First-principles data

| Compound | Symmetry | Case | Method | Remark | Surface energy [J m⁻²] |
|---|---|---|---|---|---|
| chalcopyrite AgAlSe2 | I-42d | (110) surface, 10.4 Å film | DFT (LDA) | doubtful: it includes the strain energy of another functional's geometry | 0.48 |